First-principles data

Within r2SCAN+rVV10, the band of the bend of OH bonded to Si (mixed with the Si-O stretch of OH bonded to Si; the higher in wavenumber of 2 such; one mode per cell) at the reacting site before the step O-H* + O-SiCl3* → (O)2SiCl2* + HCl (earlier: SiCl4 binds at O-H and loses Cl as HCl) on amorphous SiO2 with 4.1 OH per nm² (1.5 nm² cell) (remark: not checked against measurements; one small patch, and a learned potential made the glass) is found to have an IR band intensity per simulation cell (electric field along the surface normal) of 5.7 km/mol.

Within rev-vdW-DF2, the band of the Si-H stretch of SiH bonded to three Si (2 modes per cell) beside the reacting site before the step SiHCl3(g) → SiHCl2* + Cl* (at two neighbouring top atoms (bare Si and bare Si)) on H/Si(111) (H-capped everywhere but the reacting site) (1.2 nm² cell) (remark: not checked against measurements) is found to have an IR band intensity per simulation cell (electric field along the surface normal) of 27 km/mol.

The band of the antisymmetric Hf-Cl stretch of Cl bonded to Hf (one mode per cell) at the reacting site after the step O-H* + O-HfCl3* → (O)2HfCl2* + HCl (earlier: HfCl4 binds at O-H and loses Cl as HCl) on amorphous InGaZnO4 with 6.9 OH per nm² (1.2 nm² cell) was studied in rev-vdW-DF2 (remark: not checked against measurements; one small patch, and a learned potential made the glass; the product may have lower forms), where its IR band intensity per simulation cell (electric field along the surface normal) equals 31 km/mol.